First-principles data

r2SCAN gives a sheet of GeCrTe3 (#148) (1 monolayer) a hole effective mass mh* harmonically averaged over directions of 0.204 m_0 and a maximum spin magnetic moment on a single atom of 3.272 Bohr magnetons.